DFT results

DD-PBE0 on HSE06 geometries run on monoclinic hafnium oxide, Rh-on-Hf substitution, charge 0, spin 1/2, about C1 symmetry, nucleus: Hf with 7 O at 2.04 to 2.22 Å, 3.17 Å from the atom with the most spin finished: site spin magnetisation (Voronoi-cell integration) = 0.001 electrons